Simulation summary

| crystal | space group | case | functional | theoretical surface band gap [eV] |
|---|---|---|---|---|
| SbOCl | P21/c | (010) surface, ending in Sb over O | r²SCAN | 3.33 |
| Ca2TeO5 | C2/c | (11-2) surface, ending in O over 2 O | r²SCAN | 2.62 |